[r2SCAN+D3(BJ)] Sb3S3O2 (I4/mmm): V/N = 19 Å3/atom
[DFT (r2SCAN)] cesium magnesium bismuth bromide CsMgBiBr6 (P-31c): E_f = -1.5 eV/atom
[DFT-PBEsol] cesium strontium fluoride Cs2SrF4 (I4/mmm): Voigt–Reuss–Hill shear modulus = 14.15 GPa, aggregate Young's modulus Y (VRH) = 37.20 GPa, elastic tensor component C11 = 70.80 GPa, elastic tensor component C12 = 11.48 GPa, elastic tensor component C13 = 18.70 GPa
[DFT (r2SCAN)] lead mercury sulfide PbHg4S5 (I4/mmm), under an applied pressure of 0.5 GPa: theoretical band gap E_g = 0.0 eV